First-principles data

Ir2CoPtSi2 (iridium cobalt platinum silicide) (P3m1)
functional: DFT-HSE06
magnetization M: 0.3 μB per atom